[r2SCAN with HSE06 band edges] Lu₄Zr₃O₁₂ [#1], Zr on the Lu site, 1a site at (0.09, 0.55, 0.25) (remark: further charges may be stable): emission FWHM at room temperature for hole capture in charge state 0 = 0.60 eV
[r2SCAN with HSE06 band edges] strontium gallate (SrGa₂O₄) [#14], N atom occupying an O lattice site, Wyckoff position 4e at (0.15, 0.24, 0.08): emission FWHM at room temperature for hole capture in charge state -1 = 0.64 eV
[DD-RSH-CAM] 2H-SnS2 [P-3m1], interstitial Sn (remark: further charges may be stable): emission FWHM at room temperature for electron capture in charge state +3 = 0.30 eV
[r2SCAN with HSE06 band edges] Cu₂ZnSnSeS₃ [#1], Sn vacancy (remark: further charges may be stable): emission FWHM at room temperature for hole capture in charge state 0 = 0.23 eV
[r2SCAN with HSE06 band edges] Ba₅Si₂N₆ [#19], Al atom occupying a Si lattice site, 4a site at (0.19, 0.38, 0.15): emission FWHM at room temperature for electron capture in charge state 0 = 0.39 eV
[r2SCAN with HSE06 band edges] Sr2ScSbO6 [P21/c], W on Sb's site (remark: further charges may be stable): emission FWHM at room temperature for hole capture in charge state 0 = 0.73 eV
[r2SCAN with HSE06 band edges] InGaO₃ [#148], N atom occupying an O lattice site (remark: further charges may be stable): emission FWHM at room temperature for hole capture in charge state -1 = 0.58 eV
[r2SCAN with HSE06 band edges] BaMgO₂ [#63], O vacancy, 4a site at (0, 0, 0) (remark: further charges may be stable): emission FWHM at room temperature for hole capture in charge state +1 = 0.60 eV
[r2SCAN with HSE06 band edges] palladium sulfate (PdSO₄) [#15], Cu interstitial defect (remark: further charges may be stable): emission FWHM at room temperature for hole capture in charge state 0 = 0.55 eV
[r2SCAN with HSE06 band edges] 4H-AlN [P63mc], N vacancy, site 2a at 0 0 0.31: emission FWHM at room temperature for hole capture in charge state 0 = 0.62 eV
[r2SCAN with HSE06 band edges] sinoite (disilicon dinitride oxide), H atom occupying a N lattice site (remark: further charges may be stable): emission FWHM at room temperature for electron capture in charge state +2 = 0.83 eV
[DFT-HSE06] HfSiO4 [I41/amd], Al on Si's site (remark: further charges may be stable): emission FWHM at room temperature for electron capture in charge state 0 = 0.74 eV